Y2RuAgC (#123), Cu-for-Ag substitution, 1 in 6; r2SCAN+SOC (remark: doubtful: it includes the strain energy of another functional's geometry); substitution energy 0.44 eV
LaRhSi (#198), Ge-for-Si substitution, 1 in 8; MACE-MPA-0 (machine-learned potential); substitution energy 0.31 eV
InGa2As3 (#20), Pb-for-In substitution, 1 in 4; HSE06 hybrid DFT (remark: doubtful: it includes the strain energy of another functional's geometry); substitution energy 1.62 eV
MgZrRh (#129), In-for-Mg substitution, 1 in 18; HSE06 hybrid DFT; substitution energy -0.21 eV
HgZn2S3 (#146), Te-for-S substitution (site 2 of 4), 1 in 24; HSE06 hybrid DFT; substitution energy 0.66 eV
GdV6Sn6 (#191), Pb-for-Sn substitution (6-fold site), 1 in 18; PET-OMat-S (machine-learned potential); substitution energy 0.95 eV
cubic chromium(III) nitride, Sc-for-Cr substitution, 1 in 16; r2SCAN meta-GGA (remark: not the ground state); substitution energy -3.06 eV
La4GeBiTe2 (#10), Mo-for-Bi substitution, 1 in 4; r2SCAN+SOC (remark: doubtful: it includes the strain energy of another functional's geometry); substitution energy 4.67 eV